At the LAK on r²SCAN geometries level, InSb (F-43m) with Mg on 3.12% of the In sites (4.5×10²⁰ cm⁻³) (periodic array of neutral dopants, at the undoped r2SCAN+rVV10 lattice, no spin-orbit coupling) (remark: not checked against measurements) shows an rms hole–defect scattering matrix element of the dopant multiplied by supercell volume Ω, for q = 0.48 Å⁻¹ at 0.25 eV from the valence band maximum of 20 eV Å³.
According to r2SCAN, heavily arsenic-doped ZnSe (F-43m, 1.4×10²¹ dopant atoms/cm³ on 6.25% of the selenium sites) (periodic array of neutral dopants, at the undoped r2SCAN lattice, no spin-orbit coupling) (remark: not checked against measurements) has an rms hole–defect scattering matrix element of the dopant multiplied by supercell volume Ω, for q = 0.78 Å⁻¹ at 0.21 eV from the valence band maximum of 140 eV Å³.
At the HSE06 on r²SCAN geometries level, InP:Ca (F-43m, N_Ca = 6.1×10²⁰ cm⁻³, 3.12% of In sites) (periodic array of neutral dopants, at the undoped r2SCAN+rVV10 lattice, no spin-orbit coupling) (remark: not checked against measurements) shows an rms hole–defect scattering matrix element of the dopant multiplied by supercell volume Ω, for q = 0.53 Å⁻¹ at 0.23 eV from the valence band maximum of 43 eV Å³.
According to HSE06 on r²SCAN geometries, heavily calcium-doped InAs (F-43m, 1.1×10²¹ dopant atoms/cm³ on 6.25% of the indium sites) (periodic array of neutral dopants, at the undoped r2SCAN+rVV10 lattice, no spin-orbit coupling) (remark: not checked against measurements) has an rms hole–defect scattering matrix element of the dopant multiplied by supercell volume Ω, for q = 0.73 Å⁻¹ at 0.26 eV from the valence band maximum of 26 eV Å³.
At the LAK on r²SCAN geometries level, AlP (F-43m) with Be on 3.12% of the Al sites (7.6×10²⁰ cm⁻³) (periodic array of neutral dopants, at the undoped r2SCAN lattice, no spin-orbit coupling) (remark: not checked against measurements) shows an rms hole–defect scattering matrix element of the dopant multiplied by supercell volume Ω, for q = 0.57 Å⁻¹ at 0.15 eV from the valence band maximum of 32 eV Å³.
At the r2SCAN level, CdTe:Sb (F-43m, N_Sb = 4.5×10²⁰ cm⁻³, 3.12% of Te sites) (periodic array of neutral dopants, at the undoped r2SCAN+rVV10 lattice, no spin-orbit coupling) (remark: not checked against measurements) shows an rms hole–defect scattering matrix element of the dopant multiplied by supercell volume Ω, for q = 0.48 Å⁻¹ at 0.18 eV from the valence band maximum of 140 eV Å³.
According to HSE06 on r²SCAN geometries, heavily beryllium-doped BP (F-43m, 1.3×10²¹ dopant atoms/cm³ on 3.12% of the boron sites) (periodic array of neutral dopants, at the undoped r2SCAN lattice, no spin-orbit coupling) (remark: not checked against measurements) has an rms hole–defect scattering matrix element of the dopant multiplied by supercell volume Ω, for q = 0.69 Å⁻¹ at 0.43 eV from the valence band maximum of 63 eV Å³.
At the LAK on r²SCAN geometries level, heavily cadmium-doped AlP (F-43m, 1.5×10²¹ dopant atoms/cm³ on 6.25% of the aluminum sites) (periodic array of neutral dopants, at the undoped r2SCAN lattice, no spin-orbit coupling) (remark: not checked against measurements) shows an rms hole–defect scattering matrix element of the dopant multiplied by supercell volume Ω, for q = 0.81 Å⁻¹ at 0.16 eV from the valence band maximum of 120 eV Å³.